We ran PBEsol + spin-orbit coupling on Ca6Sn2ON in Fm-3m and found that its ωp is 2.6 eV, its root-mean-square Fermi velocity is 0.34 ×10⁶ m/s, its logarithmic average phonon frequency ω_log is 17 meV, its Allen–Dynes root-mean-square phonon frequency ω2 is 23 meV, its λ⟨(ħω)²⟩ is 110 meV² and its λ-weighted median phonon energy is 17 meV. We ran GGA-PBEsol on half-Heusler SnAuMn and found that its spin-resolved plasma frequency (majority channel) is 5.4 eV, its majority-spin density of states at the Fermi level is 0.19 per eV per atom, its majority-spin electron–phonon coupling constant λ is 0.29, its majority-spin transport electron-phonon coupling constant is 0.27, its minority-spin plasma energy is 0.50 eV and its minority-spin density of states at the Fermi level is 0.078 per eV per atom. When InAuHo in P-62m, #189 is calculated with r²SCAN, the ωp is 3.5 eV, the root-mean-square Fermi velocity is 0.58 ×10⁶ m/s, the logarithmic average phonon frequency ω_log is 7.0 meV, the Allen–Dynes root-mean-square phonon frequency ω2 is 9.5 meV, the λ⟨(ħω)²⟩ is 28 meV² and the λ-weighted median phonon energy is 7.4 meV. We ran r²SCAN on GaZn3Ca2 in Cm, #8 and found that its ωp is 4.2 eV, its root-mean-square Fermi velocity is 0.62 ×10⁶ m/s, its DOS at EF summed over both spin channels is 0.36 per eV per atom, its electron–phonon mass-enhancement parameter λ is 0.34, its transport electron-phonon coupling constant is 0.35 and its energy below which phonons contribute 50% of the transport coupling constant λtr is 14 meV.